crystal & symmetry & theory & remark & average volume per atom [A^3/atom] \\
\hline
Mn$_{2}$FeSn & #216 & PET-OMat-S (machine-learned potential) & - & 13.5 \\
Hg$_{2}$Zn$_{3}$S$_{2}$Te$_{3}$ & #44 & GGA-PBEsol & - & 26.7 \\
FePtPd$_{6}$Ni$_{8}$ & #65 & EAM (force field) & - & 12.8 \\
Sc$_{2}$Fe$_{3}$Cu & #194 & MACE-MPA-0 (machine-learned potential) & - & 14.5 \\
NaSnF2Cl & P21/m & GGA-PBEsol & - & 19.0 \\
BaCa$_{2}$Mg & #99 & r²SCAN & - & 42.6 \\
Cd$_{2}$Zn$_{4}$STe$_{2}$Se$_{3}$ & #8 & Stillinger-Weber (force field) & - & 25.8 \\
Ir5RhCo8 & C2 & r²SCAN & doubtful & 12.5 \\
Pt2Pd & I4/mmm & SevenNet-0 (machine-learned potential) & - & 15.6 \\
La$_{2}$Cu$_{3}$Si & #194 & r2SCAN+rVV10 & - & 18.1 \\
NiCu2Al & I-4m2 & r²SCAN & - & 11.6 \\
BaIrNiSi$_{2}$ & #119 & r²SCAN & - & 20.1 \\
Y$_{3}$Pd$_{3}$Zn$_{2}$Cd & #38 & PET-MAD-S 1.6 (machine-learned potential) & - & 20.2 \\
La$_{3}$Mo$_{2}$WN$_{6}$ & #12 & GGA-PBEsol & doubtful: it relaxed to a cell whose proportions differ from the given one's by over 8% & 14.0 \\
Pd$_{7}$Cu$_{5}$ & #12 & MACE-MPA-0 (machine-learned potential) & - & 14.2 \\
SrLiCuO$_{2}$ & #115 & r²SCAN & - & 14.2 \\
Mo$_{3}$WSe$_{4}$S$_{4}$ & #8 & r2SCAN+D3(BJ) & - & 19.3 \\
ZrTi$_{3}$Cu$_{2}$Au$_{6}$ & #107 & r²SCAN & - & 16.6 \\
Hf$_{2}$NbVN$_{4}$ & #8 & GGA-PBEsol & - & 10.6 \\
NaLiMnI$_{3}$Br & #1 & r²SCAN & - & 38.9 \\
ScCr2W3 & Cm & GGA-PBEsol & - & 14.7 \\
HgPb$_{4}$Se$_{4}$Te & #107 & r²SCAN & - & 29.8 \\
K7RbPd4S4Se4 & P1 & GGA-PBEsol & - & 25.2 \\
BaNiSn$_{2}$ & #166 & GGA-PBEsol & - & 26.2 \\